Relaxed structures from a DFT study of these cases:
- a Ga vacancy with added H near the interface of amorphous HfO2 on amorphous InGaZnO4
- a Ga vacancy near the interface of amorphous HfO2 on amorphous InGaZnO4

They can include metastable forms and reference structures, such as a clean host or a free molecule. Learned potentials proposed many of the starting structures, and made any amorphous part.

A periodic cell (Ga19Hf40In20O160Zn20, charge +2, net moment 1 μB), relaxed in r2SCAN:
259
Lattice="11 0 0 0 11 0 0 0 26.3517" pbc="T T T"
O 7.951 1.143 0.076
O 6.112 8.451 0.121
In 1.782 9.355 0.279
O 4.436 5.77 0.432
O 5.26 0.116 0.47
Ga 0.858 4.385 0.718
O 3.508 8.321 0.666
O 10.348 5.608 0.787
Zn 5.285 2.063 1.018
In 9.623 2.157 0.986
O 0.264 7.962 1.121
O 7.681 9.849 1.534
Zn 7.014 7.523 1.598
O 7.212 5.459 1.694
In 1.916 1.074 1.94
In 9.729 9.546 1.895
In 4.909 9.613 1.853
O 0.773 10.314 1.869
O 0.753 2.867 1.974
O 1.863 5.411 1.967
Zn 7.313 0.632 2.146
O 3.688 2.195 2.197
Ga 9.036 5.544 2.203
In 3.694 6.639 2.211
O 8.811 7.485 2.316
O 6.646 2.435 2.409
Ga 0.723 6.826 2.514
O 9.294 0.874 2.702
O 9.249 3.697 2.654
O 5.413 7.78 2.791
O 3.25 10.496 2.818
Zn 2.98 3.826 2.866
Zn 6.26 4.233 2.937
O 2.068 7.875 3.127
O 4.556 4.911 3.445
O 5.882 10.871 3.457
O 10.502 5.963 3.613
Ga 1.681 9.66 3.587
Zn 4.285 0.994 3.724
In 0.128 3.875 3.803
Zn 8.195 2.489 3.928
O 10.371 9.273 3.944
O 1.257 0.644 4.096
In 10.212 0.376 4.6
O 2.027 4.053 4.556
O 7.721 5.977 4.574
In 9.159 7.602 4.561
In 5.855 7.187 4.752
O 3.747 6.85 4.95
Ga 6.824 10.387 4.939
O 7.328 8.663 5.027
O 6.792 3.285 5.084
O 10.185 2.674 5.195
O 8.173 0.689 5.275
O 3.776 1.757 5.412
O 2.152 9.464 5.425
In 3.715 4.819 5.51
Ga 7.301 4.813 5.953
In 2.082 0.592 6.094
Zn 5.447 2.173 6.139
Ga 3.07 8.041 6.128
O 5.681 5.628 6.34
O 5.961 0.09 6.438
O 10.997 10.713 6.431
O 9.922 7.494 6.543
O 4.798 8.513 6.768
Zn 0.414 8.774 6.769
Ga 10.665 3.066 6.939
Ga 7.731 0.995 7.122
O 1.864 7.426 7.353
O 1.026 1.91 7.544
O 3.319 4.429 7.509
O 0.08 4.775 7.458
O 8.347 4.89 7.481
Ga 4.817 10.157 7.608
Ga 9.76 6.094 7.683
Zn 5.622 7.013 7.717
O 9.233 2.175 7.785
O 6.511 2.291 7.77
O 3.074 10.709 7.814
Zn 1.787 5.591 7.964
O 8.464 10.579 8.049
In 10.428 0.363 8.337
O 7.241 7.261 8.746
O 0.464 9.505 8.748
Zn 2.17 2.107 9.034
In 7.95 3.457 9.024
O 5.817 10.484 9.141
Ga 4.232 4.502 9.167
O 4.585 6.367 9.213
In 7.625 9.185 9.264
Ga 2.256 9.777 9.408
Zn 5.6 1.484 9.479
O 10.16 6.611 9.478
O 3.978 2.675 9.56
O 3.852 8.866 9.758
O 6.178 4.407 10.012
O 2.422 5.423 9.954
Ga 10.855 8.293 10.042
O 2.184 0.393 10.304
O 10.143 0.781 10.309
O 7.295 1.96 10.339
Ga 3.202 7.164 10.405
In 6.324 6.472 10.534
O 1.302 2.786 10.739
O 1.582 8.187 10.658
O 9.268 9.013 10.741
O 9.152 3.948 10.841
Ga 4.945 9.955 10.909
Ga 9.688 5.681 11.046
O 6.438 8.707 11.093
In 8.467 0.673 11.412
O 5.11 0.775 11.39
Zn 0.681 0.974 11.43
Ga 1.671 4.447 11.354
In 3.375 1.853 11.586
Zn 6.64 3.294 11.73
O 8.144 6.44 11.819
O 4.509 6.552 11.847
O 0.289 5.587 12.017
O 3.292 3.883 12.176
In 8.062 8.481 12.492
O 4.047 9.464 12.453
In 9.694 3.113 12.793
O 10.466 1.161 13.004
O 7.763 2.104 12.976
O 7.948 10.497 13.028
O 2.269 0.958 13.134
Ga 4.182 5.136 13.146
Zn 5.002 7.98 13.11
O 6.048 4.436 13.182
O 0.822 3.554 13.599
Zn 7.506 5.782 13.751
O 2.518 6.138 13.779
O 0.233 8.063 13.77
O 9.951 8.665 13.822
Zn 3.138 10.257 13.812
O 9.332 4.771 13.911
O 6.779 7.711 14.023
Zn 9.813 10.62 14.067
Hf 0.687 5.46 14.155
O 1.112 8.651 14.521
Hf 7.048 0.907 14.556
Hf 1.167 1.788 14.605
O 4.21 8.04 14.885
O 4.394 4.905 15.032
O 5.291 1.807 15.229
O 5.801 10.391 15.35
O 0.18 0.154 15.476
Hf 5.964 3.736 15.527
O 10.401 2.615 15.588
O 2.768 10.583 15.619
O 8.454 10.881 15.554
O 7.818 2.498 15.697
O 7.356 5.242 15.681
O 10.434 6.05 15.714
Hf 3.426 6.517 15.839
O 2.33 2.427 15.999
Hf 9.24 4.347 16.028
Hf 5.911 8.444 15.995
O 1.772 5.285 16.064
Hf 4.475 0.302 16.649
Hf 9.554 1.127 16.628
Hf 1.117 9.822 16.795
O 7.551 7.875 16.95
O 5.105 6.765 17.015
O 2.224 7.872 17.064
O 10.642 8.309 17.207
O 5.711 4.025 17.419
Hf 0.55 6.46 17.421
O 10.931 4.294 17.491
O 4.784 9.427 17.516
Hf 1.88 3.512 17.609
O 8.479 4.685 17.862
O 10.496 10.749 17.86
Hf 6.866 5.946 17.989
O 2.392 10.614 18.14
O 5.588 1.026 18.159
Hf 8.889 8.776 18.241
O 9.206 2.029 18.361
O 3.428 2.531 18.494
O 2.156 5.387 18.602
O 7.96 10.521 18.682
O 0.942 2.25 18.864
Hf 3.406 8.691 18.988
Hf 9.975 3.78 19.241
O 8.074 7.182 19.248
Hf 5.218 3.251 19.254
O 10.602 6.169 19.252
O 5.81 5.337 19.588
Hf 9.741 0.492 19.717
Hf 2.584 1.053 19.748
O 1.58 8.023 19.689
Hf 6.463 0.471 19.979
O 9.891 9.084 20.012
O 6.915 2.527 20.183
O 8.644 4.742 20.389
Hf 1.401 5.941 20.402
O 4.315 7.635 20.383
O 3.331 10.113 20.412
O 4.627 1.444 20.501
O 0.622 0.182 20.593
O 9.786 2.292 20.78
O 4.183 3.949 20.841
O 0.448 4.221 20.788
Hf 9.239 6.61 20.882
O 8.242 0.296 21.084
Hf 0.607 9.193 21.153
O 6.087 9.995 21.423
O 2.303 2.105 21.478
Hf 4.725 5.841 21.498
O 0.131 7.094 21.747
Hf 7.689 3.628 21.8
O 8.038 7.845 21.907
Hf 0.419 2.42 21.956
O 2.612 6.102 21.968
O 6.543 5.278 22.195
Hf 4.236 9.337 22.225
Hf 4.185 2.466 22.387
O 2.149 8.81 22.486
Hf 7.978 9.794 22.451
O 10.129 9.589 22.631
O 4.084 0.284 22.847
O 8.923 5.48 22.762
O 6.252 2.538 22.886
O 5.121 7.473 22.955
O 4.18 4.392 23.238
O 8.855 2.872 23.293
O 0.597 0.919 23.474
Hf 7.265 6.75 23.532
Hf 1.605 7.089 23.47
O 0.512 3.527 23.586
O 8.558 0.123 24.069
O 7.229 8.81 24.115
O 3.312 2.178 24.335
Hf 9.723 4.494 24.4
O 0.142 6.111 24.533
O 4.018 9.317 24.474
Hf 10.447 10.496 24.459
O 6.165 0.398 24.579
Hf 7.388 2.061 24.601
O 2.988 6.444 24.713
Hf 4.172 0.291 24.888
O 5.916 5.932 24.858
O 0.694 8.705 24.882
Hf 1.251 2.107 25.04
O 8.574 6.428 25.13
Hf 4.002 4.418 25.195
Hf 4.637 7.506 25.324
O 8.183 3.75 25.539
O 5.566 3.145 25.77
Hf 10.21 7.332 25.84
Hf 7.302 10.095 25.809
O 10.724 3.33 25.932
O 9.344 9.281 25.913
O 10.874 0.812 25.983
O 2.252 3.766 26.011
O 2.437 0.423 26.125
Zn 6.762 4.856 26.276

A periodic cell (Ga19Hf40In20O160Zn20, charge +1, net moment 2 μB), relaxed in r2SCAN:
259
Lattice="11 0 0 0 11 0 0 0 26.3517" pbc="T T T"
O 7.913 1.007 0.069
O 6.072 8.387 0.106
In 1.727 9.314 0.232
O 4.364 5.696 0.435
O 5.214 0.101 0.467
Ga 0.862 4.348 0.71
O 3.438 8.26 0.665
O 10.353 5.576 0.826
In 9.566 2.146 0.898
Zn 5.206 2.046 0.991
O 0.201 7.943 1.139
O 7.61 9.792 1.547
Zn 6.932 7.427 1.585
O 7.159 5.388 1.685
In 9.696 9.537 1.85
In 4.867 9.559 1.79
In 1.873 1.061 1.864
O 0.756 10.283 1.864
Zn 7.249 0.615 2.009
O 0.722 2.837 1.963
O 1.808 5.373 2.012
O 3.643 2.19 2.183
Ga 8.993 5.505 2.172
In 3.622 6.59 2.182
O 6.636 2.424 2.311
O 8.736 7.438 2.274
Ga 0.653 6.802 2.525
O 9.219 3.669 2.611
O 9.226 0.869 2.659
O 3.239 10.506 2.741
O 5.325 7.744 2.782
Zn 2.951 3.797 2.912
Zn 6.196 4.192 2.96
O 2.007 7.845 3.152
O 5.871 10.9 3.355
O 4.503 4.901 3.495
Ga 1.729 9.661 3.544
O 10.417 5.939 3.62
Zn 4.24 0.97 3.681
Zn 8.204 2.418 3.839
In 0.074 3.847 3.761
O 10.218 9.273 3.91
O 1.214 0.629 4.074
O 7.544 5.989 4.546
In 9.042 7.59 4.515
In 10.204 0.309 4.597
O 1.95 3.969 4.579
In 5.696 7.151 4.756
Ga 6.836 10.37 4.806
O 6.774 3.245 4.955
O 3.607 6.78 5.026
O 7.205 8.63 4.977
O 8.191 0.632 5.243
O 10.162 2.613 5.153
O 2.335 9.577 5.324
O 3.741 1.79 5.359
In 3.552 4.772 5.604
Ga 7.194 4.771 5.881
Zn 5.458 2.147 6.009
In 2.048 0.629 6.056
Ga 2.93 8.056 6.119
O 5.943 0.101 6.264
O 5.55 5.474 6.404
O 9.812 7.517 6.462
O 0.032 10.64 6.511
O 4.717 8.459 6.705
Ga 10.642 3.124 6.864
Zn 0.215 8.737 7.05
Ga 7.726 0.953 7.072
O 0.064 4.83 7.312
O 8.307 4.834 7.33
O 1.744 7.544 7.404
Ga 4.832 10.153 7.393
O 0.999 1.968 7.546
O 3.118 4.469 7.641
Ga 9.667 6.097 7.59
O 6.483 2.248 7.668
O 9.226 2.197 7.743
Zn 5.576 6.994 7.668
O 3.122 10.765 7.726
O 8.492 10.62 8.082
Zn 1.6 5.736 8.207
In 10.437 0.517 8.341
O 7.169 7.308 8.659
In 7.857 3.458 8.906
O 5.714 10.413 8.947
Ga 4.423 4.508 9.003
Zn 2.065 2.527 9.065
O 0.566 9.69 9.079
O 4.464 6.415 9.157
In 7.47 9.238 9.231
O 10.085 6.646 9.258
Ga 2.37 10.193 9.323
Zn 5.549 1.347 9.39
O 4.016 2.752 9.53
O 6.164 4.519 9.826
O 2.2 0.752 10.25
O 2.088 5.743 10.161
O 3.454 8.971 10.165
O 7.211 1.937 10.255
O 10.13 0.698 10.449
In 6.323 6.608 10.519
Ga 3.272 7.13 10.468
O 1.135 3.029 10.749
O 8.861 4.046 10.706
Ga 9.512 5.823 10.732
Ga 10.688 9.812 10.715
O 8.933 9.368 10.833
O 6.353 8.757 11.046
O 5.074 0.633 11.249
Ga 4.843 9.81 11.258
In 8.219 0.597 11.448
In 3.535 1.953 11.51
Zn 0.764 1.148 11.627
Ga 1.52 4.611 11.594
Zn 6.862 3.363 11.656
O 8.083 6.538 11.664
O 4.564 6.699 11.775
O 10.831 5.445 11.956
O 1.916 7.695 12.068
O 3.27 3.962 12.196
O 0.678 10.162 12.155
In 9.759 3.359 12.56
In 8.299 8.505 12.676
Ga 4.388 5.246 12.832
O 7.99 2.164 12.879
O 6.037 4.434 13.043
O 1.962 6.77 12.967
O 4.231 9.507 12.968
O 7.624 10.53 13.121
O 0.021 1.911 13.246
O 2.745 1.242 13.301
O 10.202 7.887 13.5
O 1.11 4.331 13.659
Zn 7.427 5.747 13.708
O 9.211 4.813 13.949
Zn 5.537 8.573 13.871
Zn 0.251 9.48 13.893
O 7.063 7.584 13.98
Hf 10.916 6.078 14.077
Zn 3.134 10.492 14.176
Hf 1.686 2.575 14.35
O 4.149 5.695 14.626
Hf 7.371 0.929 14.678
O 1.977 8.855 14.814
O 5.736 2.267 15.18
Hf 3.094 7.363 15.446
O 0.284 10.726 15.36
O 8.727 2.402 15.512
Hf 5.223 4.177 15.52
O 1.447 6.116 15.539
O 7.031 5.07 15.639
O 4.798 8.361 15.649
O 8.587 10.831 15.696
O 3.255 3.068 15.793
O 5.917 10.819 15.779
O 9.968 6.053 15.924
O 3.044 0.026 16.051
O 0.729 2.243 16.051
Hf 8.873 4.341 16.102
Hf 10.012 0.99 16.399
Hf 4.569 1.205 16.581
Hf 1.283 9.696 16.803
O 7.579 7.812 16.962
Hf 6.085 9.152 17.078
O 10.831 8.178 17.176
Hf 0.475 6.27 17.328
O 2.508 7.889 17.276
O 10.82 4.178 17.381
Hf 1.806 3.209 17.541
O 5.255 4.386 17.455
O 10.461 10.561 17.835
O 8.22 4.566 17.958
O 5.927 1.538 18.078
O 5.21 7.552 18.131
O 9.383 1.87 18.22
Hf 6.731 6.117 18.189
Hf 9.05 8.657 18.156
O 3.466 2.157 18.256
O 2.012 5.108 18.406
O 7.604 10.085 18.401
O 4.935 10.114 18.543
O 2.175 10.295 18.452
O 1.022 2.075 18.931
Hf 3.551 8.566 19.091
Hf 5.24 3.227 19.213
Hf 9.864 3.682 19.186
O 10.58 6.058 19.238
O 8.148 7.134 19.272
Hf 9.829 0.409 19.636
Hf 6.329 0.289 19.758
Hf 2.595 0.827 19.772
O 5.84 5.297 19.776
O 1.694 7.781 19.763
O 10.001 9.024 19.951
O 6.854 2.513 20.236
Hf 1.393 5.77 20.303
O 4.587 1.304 20.421
O 8.674 4.681 20.459
O 0.571 0.168 20.689
O 9.724 2.184 20.721
O 0.406 4.069 20.714
O 4.277 7.622 20.732
O 3.024 9.939 20.694
O 8.176 0.07 20.764
O 4.11 3.837 20.78
Hf 9.27 6.556 20.917
Hf 0.793 9.109 21.083
O 2.301 1.995 21.474
O 6.025 9.935 21.469
Hf 4.681 5.72 21.589
O 0.155 6.979 21.712
Hf 7.605 3.573 21.776
Hf 0.399 2.288 21.86
O 2.542 5.889 21.942
O 7.985 7.775 21.88
Hf 4.153 2.348 22.346
O 6.518 5.2 22.297
Hf 4.215 9.219 22.299
Hf 7.951 9.736 22.339
O 2.096 8.644 22.637
O 10.121 9.529 22.573
O 8.93 5.506 22.817
O 4.057 0.235 22.867
O 6.205 2.437 22.91
O 5.117 7.376 23.129
O 4.173 4.291 23.21
O 8.785 2.836 23.263
Hf 1.546 6.897 23.409
O 0.593 0.832 23.459
O 0.449 3.423 23.522
Hf 7.25 6.704 23.567
O 8.528 0.098 23.979
O 7.28 8.76 24.085
O 3.291 2.141 24.331
Hf 9.708 4.399 24.362
Hf 10.416 10.419 24.374
O 3.992 9.266 24.53
O 6.141 0.296 24.57
Hf 7.354 1.957 24.553
O 0.094 6.017 24.575
O 2.962 6.313 24.684
Hf 4.143 0.246 24.882
O 5.908 5.825 24.912
O 0.604 8.635 24.902
Hf 1.212 2.06 24.993
Hf 3.994 4.326 25.174
O 8.515 6.345 25.21
Hf 4.579 7.391 25.314
O 8.24 3.576 25.605
O 5.57 3.067 25.74
Hf 7.274 9.997 25.756
O 10.815 0.788 25.94
O 10.75 3.317 25.912
Hf 10.166 7.271 25.852
O 9.294 9.249 25.924
O 2.252 3.695 26.023
O 2.389 0.381 26.108
Zn 6.811 4.74 26.254

A periodic cell (Ga19Hf40In20O160Zn20, charge -1), relaxed in r2SCAN:
259
Lattice="11 0 0 0 11 0 0 0 26.3517" pbc="T T T"
O 7.93 1.039 0.035
O 6.071 8.394 0.084
In 1.725 9.322 0.24
O 4.364 5.71 0.429
O 5.199 0.109 0.464
Ga 0.862 4.348 0.704
O 3.443 8.271 0.658
O 10.362 5.591 0.839
In 9.578 2.135 0.903
Zn 5.221 2.047 1.002
O 0.197 7.96 1.125
O 7.623 9.791 1.515
Zn 6.953 7.469 1.583
O 7.168 5.415 1.671
In 4.866 9.577 1.798
In 1.873 1.068 1.874
In 9.684 9.546 1.856
O 0.736 10.304 1.85
Zn 7.263 0.62 2.029
O 0.716 2.845 1.96
O 1.818 5.379 1.992
O 3.641 2.193 2.188
Ga 8.991 5.521 2.193
In 3.625 6.609 2.189
O 6.622 2.445 2.339
O 8.758 7.453 2.294
Ga 0.647 6.797 2.498
O 9.217 3.68 2.62
O 9.241 0.878 2.66
O 3.21 10.5 2.741
O 5.338 7.76 2.776
Zn 2.962 3.803 2.921
Zn 6.181 4.226 2.937
O 1.987 7.862 3.12
O 5.838 10.886 3.372
O 4.493 4.934 3.485
Ga 1.679 9.667 3.55
O 10.436 5.945 3.628
Zn 4.22 0.957 3.696
Zn 8.156 2.451 3.835
In 0.078 3.854 3.774
O 10.258 9.299 3.917
O 1.199 0.662 4.073
O 7.584 6.017 4.527
In 9.068 7.615 4.523
In 10.186 0.351 4.598
O 1.962 4.005 4.576
In 5.711 7.212 4.766
Ga 6.822 10.408 4.822
O 6.749 3.289 4.983
O 3.595 6.855 4.984
O 7.232 8.672 4.974
O 8.167 0.687 5.239
O 10.158 2.637 5.17
O 2.28 9.595 5.33
O 3.714 1.781 5.363
In 3.548 4.862 5.603
Ga 7.191 4.828 5.874
Zn 5.41 2.2 6.025
In 2.015 0.657 6.074
Ga 2.926 8.095 6.126
O 5.929 0.141 6.275
O 5.565 5.605 6.337
O 9.8 7.558 6.486
O 0.006 10.694 6.511
O 4.716 8.504 6.695
Ga 10.594 3.155 6.891
Ga 7.689 1.01 7.083
Zn 0.21 8.783 7.071
O 0.035 4.867 7.283
O 8.264 4.885 7.358
O 1.73 7.57 7.398
Ga 4.815 10.193 7.409
O 0.955 2.016 7.594
O 3.128 4.617 7.616
Ga 9.645 6.132 7.609
O 6.427 2.291 7.68
Zn 5.54 7.02 7.709
O 3.093 10.777 7.722
O 9.167 2.246 7.76
O 8.46 10.652 8.058
Zn 1.577 5.769 8.203
In 10.394 0.553 8.351
O 7.187 7.336 8.646
In 7.739 3.527 8.933
O 0.542 9.707 9.043
O 5.696 10.479 8.955
Zn 1.932 2.529 9.193
Ga 4.138 4.67 9.233
O 4.463 6.581 9.24
In 7.44 9.276 9.224
O 10.176 6.609 9.271
Ga 2.35 10.209 9.334
Zn 5.473 1.435 9.411
O 3.902 2.815 9.568
O 6.04 4.548 9.941
O 2.4 5.466 10.134
O 2.135 0.764 10.245
O 3.453 9.027 10.178
O 7.165 1.968 10.26
O 10.118 0.711 10.445
In 6.306 6.644 10.521
O 8.823 4.06 10.698
Ga 9.51 5.819 10.736
Ga 3.217 7.19 10.668
Ga 10.684 9.79 10.692
O 8.927 9.365 10.791
O 1.15 3.038 10.954
O 6.346 8.8 11.04
O 5.026 0.687 11.247
Ga 4.834 9.862 11.237
In 8.225 0.648 11.43
In 3.461 1.967 11.531
O 8.086 6.568 11.641
Zn 0.733 1.094 11.723
Zn 6.862 3.414 11.699
Ga 1.604 4.69 11.738
O 10.814 5.381 11.944
O 4.634 6.701 11.865
O 1.9 7.544 11.967
O 0.649 10.135 12.13
O 3.274 3.879 12.431
In 9.834 3.367 12.562
In 8.311 8.523 12.652
O 8.005 2.196 12.877
Ga 4.377 5.249 12.893
O 2.011 6.418 12.924
O 4.29 9.546 12.963
O 7.652 10.552 13.089
O 6.045 4.435 13.159
O 2.672 1.159 13.287
O 10.938 1.821 13.35
O 10.18 7.858 13.487
Zn 7.455 5.769 13.727
O 0.962 4.212 13.765
Zn 5.532 8.512 13.817
Zn 0.273 9.423 13.845
O 9.201 4.826 13.945
Hf 10.98 6.074 14.031
O 7.098 7.604 13.988
Zn 3.123 10.44 14.15
Hf 1.653 2.491 14.371
Hf 7.389 0.922 14.654
O 4.194 5.664 14.7
O 1.962 8.824 14.772
O 5.751 2.226 15.156
Hf 3.083 7.316 15.354
O 0.278 10.67 15.351
O 8.741 2.389 15.522
Hf 5.279 4.142 15.498
O 1.489 6.056 15.555
O 4.788 8.33 15.614
O 7.06 5.096 15.72
O 8.582 10.804 15.682
O 3.276 3.007 15.802
O 5.928 10.796 15.767
O 10.024 6.043 15.914
O 3.056 10.98 16.036
O 0.763 2.156 16.112
Hf 8.928 4.339 16.079
Hf 10.018 0.948 16.379
Hf 4.572 1.174 16.556
Hf 1.306 9.662 16.772
O 7.593 7.788 16.931
Hf 6.085 9.11 17.027
O 2.522 7.862 17.225
O 10.848 8.158 17.175
Hf 0.518 6.26 17.314
O 10.861 4.156 17.366
O 5.282 4.328 17.449
Hf 1.837 3.182 17.541
O 10.454 10.529 17.835
O 8.28 4.536 17.958
O 5.936 1.504 18.063
Hf 6.747 6.063 18.123
O 5.226 7.508 18.099
Hf 9.055 8.63 18.133
O 9.412 1.853 18.209
O 3.481 2.112 18.257
O 2.047 5.079 18.419
O 7.605 10.05 18.384
O 2.18 10.267 18.437
O 4.945 10.072 18.516
O 1.046 2.069 18.956
Hf 3.566 8.528 19.05
Hf 5.255 3.194 19.202
Hf 9.891 3.674 19.169
O 10.605 6.016 19.232
O 8.158 7.091 19.232
Hf 9.839 0.403 19.618
Hf 6.338 0.251 19.724
O 5.869 5.258 19.749
O 1.71 7.751 19.735
Hf 2.608 0.797 19.76
O 10.005 8.934 19.948
O 6.877 2.489 20.216
Hf 1.413 5.742 20.295
O 4.605 1.277 20.412
O 8.711 4.669 20.466
O 8.188 0.044 20.736
O 0.577 0.13 20.672
O 9.743 2.167 20.707
O 0.431 4.05 20.727
O 4.294 7.593 20.702
O 3.043 9.907 20.671
O 4.125 3.816 20.773
Hf 9.283 6.565 20.885
Hf 0.805 9.074 21.054
O 2.317 1.961 21.47
O 6.035 9.916 21.451
Hf 4.701 5.702 21.566
Hf 7.611 3.562 21.749
O 0.173 6.964 21.702
Hf 0.416 2.273 21.846
O 2.562 5.878 21.935
O 7.981 7.768 21.856
Hf 4.168 2.33 22.339
O 6.533 5.192 22.285
Hf 4.227 9.206 22.281
Hf 7.961 9.726 22.325
O 2.106 8.631 22.617
O 10.127 9.511 22.559
O 8.944 5.527 22.811
O 4.074 0.219 22.857
O 6.216 2.426 22.892
O 5.125 7.371 23.109
O 8.805 2.832 23.229
O 4.186 4.277 23.204
O 0.61 0.821 23.447
Hf 1.56 6.889 23.397
O 0.459 3.41 23.513
Hf 7.259 6.707 23.556
O 8.541 0.101 23.947
O 7.29 8.763 24.07
O 3.297 2.126 24.32
Hf 9.716 4.4 24.334
Hf 10.424 10.411 24.355
Hf 7.381 1.953 24.538
O 3.993 9.259 24.514
O 6.149 0.3 24.572
O 0.108 6.012 24.57
O 2.971 6.309 24.672
Hf 4.151 0.237 24.879
O 5.913 5.83 24.901
O 0.622 8.634 24.89
Hf 1.216 2.054 24.986
Hf 4 4.33 25.169
O 8.522 6.365 25.202
Hf 4.587 7.395 25.312
O 8.227 3.609 25.546
O 5.565 3.08 25.751
Hf 10.177 7.276 25.838
Hf 7.291 10.003 25.762
O 10.82 0.787 25.918
O 10.742 3.319 25.908
O 9.307 9.251 25.89
O 2.251 3.693 26.009
O 2.392 0.381 26.103
Zn 6.816 4.752 26.251
